Simulation summary

crystal & space group & functional & heat of formation [eV atom⁻¹] \\
\hline
KSi2BO6 & I41/a, #88 & r2SCAN+rVV10 & -2.88 \\